Computed values

r²SCAN run on Cd2AuSbS4 (P-3m1) finished: magnetization M = 0.00 μB per atom
r²SCAN run on rhombohedral Y2MgZrO6 (yttrium magnesium zirconium oxide) (No. 146) finished: K_0 = 152 GPa
r²SCAN run on hexagonal Zr2Mn3Ni intermetallic (No. 194) finished: ΔE_f = -0.24 eV per atom
r²SCAN run on tetragonal RbHgO (rubidium mercury oxide) (No. 139) finished: magnetization M = 0.00 μB per atom
r²SCAN run on cubic LiCo3C (lithium cobalt carbide) (No. 221) finished: shear modulus μ = 88 GPa, Young's modulus = 222 GPa
r2SCAN+rVV10 run on orthorhombic CoC4 (cobalt carbide) (No. 69) (remark: the magnetic order is undecided) finished: largest atomic magnetic moment = 0.86 μ_B, magnetization = 0.22 T, abs(P(E_F)) = 1 %, energy of the lowest non-ferromagnetic order relative to the ferromagnetic state = 0.0 meV per magnetic atom
r2SCAN+rVV10 run on L10 IrTa finished: magnetization M = 0.00 μB per atom
r²SCAN run on hexagonal Ti2AlN (titanium aluminum nitride) (No. 194), (10-10) surface plane finished: surface energy = 1.87 J/m^2
r²SCAN run on Fe4Co4PtGa (P4/mmm) finished: K_0 = 191 GPa
r²SCAN run on corundum-type Co2O3, plane: (0 0 1), along: 1 0 0 finished: ideal strength τ_max for (001)[100] shear = 34.4 GPa, shear strain γ at the maximum of the stress–strain curve = 22 %
r²SCAN run on rhombohedral Cr2GeNiO6 (No. 146) finished: ΔE_f = -1.99 eV per atom
rev-vdW-DF2 run on monoclinic Ge2Te3 (No. 15) finished: ΔE_f = 0.01 eV per atom